Calculated properties

When Ti3S5Se (Cm) (at the lattice parameters of Ge3S5Se) is calculated with r2SCAN+rVV10, the mean distance to the nearest neighbour is 2.423 Å and the mean distance from the Ti site to its 6 nearest neighbours is 2.446 Å.
We ran r2SCAN+SOC on Ta2ScLaO8 (C2) ((100)-plane biaxial strain: -3%, cell clamped out of plane) and found that its energy relative to the unstrained cell is 28.89 meV/atom and its mean in-plane stress, positive in tension is -13.31 GPa.
We ran LDA on ZnCd2Mg (Fm-3m) and found that its density of states within about 0.2 eV of the Fermi level is 0.302 states/eV per atom and its mean Fermi velocity is 13.98 10⁵ m/s.
We ran LDA on TaRbF3 (Pm-3m) ((001) in-plane biaxial strain of -2.25%) and found that its volume is 15 Å³/atom.